First-principles data

Within r²SCAN, NbZrCN (R3m) (with the lattice vectors of HfZrCN) is found to have an average nearest-neighbor distance of 2.281 Å and a mean Nb-site bond distance (CN = 6) of 2.282 Å.
PbTiO2Se (Pmm2) (with the lattice vectors of PbTiO2S) was studied in PBEsol, where its average nearest-neighbor distance equals 2.138 Å and its mean Se-site bond distance (CN = 2) equals 2.499 Å.